Computed values

| formula | space group | case | theory | ionization potential (IP) [eV] |
|---|---|---|---|---|
| InGaAlSb3 | P3m1 | (11-20) surface, 9.0 Å film | DFT (PBE) | 4.67 |